Simulation summary

Bi3SbO4Br4, sheet | DFT-LDA (remark: doubtful: it includes the strain energy of another functional's geometry) | energy of mixing from BiOBr and SbOBr as such sheets -4.334 meV/atom